Computed values

With revPBE, we obtain for D022 tantalum trialuminide a mean density of states in a window of roughly ±0.2 eV centred on E$_F$ of 0.154 states/eV per atom and a mean Fermi velocity ⟨v$_F$⟩ of 3.503 10⁵ m/s.
With DFT (PBEsol), we obtain for MoRuTi$_2$ (P4/mmm) a mean density of states in a window of roughly ±0.2 eV centred on E$_F$ of 0.782 states/eV per atom, a mean Fermi velocity ⟨v$_F$⟩ of 4.882 10⁵ m/s, a G$_H$ of 82.17 GPa, a Hill Young's modulus E$_H$ of 217.9 GPa, a c$_{11}$ of 341.5 GPa and a c$_{12}$ of 157.6 GPa.
Calculations on AlTi$_2$C MAX phase (-1.5% (0001) biaxial strain) with WC yield a mean density of states in a window of roughly ±0.2 eV centred on E$_F$ of 0.365 states/eV per atom.
With DFT-LDA, we obtain for hcp Hf (P63/mmc) a mean density of states in a window of roughly ±0.2 eV centred on E$_F$ of 0.820 states/eV per atom and a mean Fermi velocity ⟨v$_F$⟩ of 3.834 10⁵ m/s.
With LDA (VWN), we obtain for Ru$_2$YP$_2$ (I4/mmm) a mean density of states in a window of roughly ±0.2 eV centred on E$_F$ of 0.373 states/eV per atom.
With r2SCAN meta-GGA, we obtain for ZrHfCSi (P4/mmm) a mean density of states in a window of roughly ±0.2 eV centred on E$_F$ of 0.150 states/eV per atom and a mean Fermi velocity ⟨v$_F$⟩ of 5.044 10⁵ m/s.
With DFT-LDA, we obtain for Sn$_2$AgPd (P$\bar{3}$m1) (in the unit cell of PdNiSn$_2$) a mean density of states in a window of roughly ±0.2 eV centred on E$_F$ of 0.296 states/eV per atom and a mean Fermi velocity ⟨v$_F$⟩ of 11.13 10⁵ m/s.
With r2SCAN meta-GGA, we obtain for Ru$_3$Al$_2$Ti (P4/mmm) a mean density of states in a window of roughly ±0.2 eV centred on E$_F$ of 0.637 states/eV per atom.